Simulation summary

| formula | system | method | remark | result |
|---|---|---|---|---|
| a-Si3N4 with 4.3 NH2/nm² and 4.3 NH/nm² | reaction Mo(CO)6 → MoC6O6(NH2)* (in which the surface's Si-N bond parts, with what it took from the surface in brackets) at a full inhibitor layer of HCOOH (bound by HCOOH + NH2* → CHO2* + NH3; 4.3 per nm²), 1.16 nm² cell | r²SCAN+rVV10 | one patch of a glass that a learned potential made; the slab has a lower form | reacting O-Si distance at the transition state 2.12 Å; reacting C-N distance at the transition state 1.47 Å; reacting Si-N distance at the transition state 1.93 Å |
| dehydrated surface of amorphous SiO2 bearing strained, exposed Si centers and 1.4 free OH groups per square nanometer | reaction MoO2Cl2 → MoO2Cl2* (in which the surface's O-Si bond parts) at a full inhibitor layer of butanethiol (bound by BuSH → C4H9S* + H*; 0.7 per nm²), 1.45 nm² cell | r²SCAN+rVV10 | an unconfirmed saddle; one patch of a glass that a learned potential made; the slab has a lower form | reacting O-Si distance at the transition state (shorter of two) 1.76 Å; reacting O-Si distance at the transition state (longer of two) 2.22 Å; reacting Mo-O distance at the transition state 2.30 Å |